First-principles data

According to r2SCAN+rVV10, KHCl2 (P21/m) has a shortest distance from K to another atom of 2.995 Å.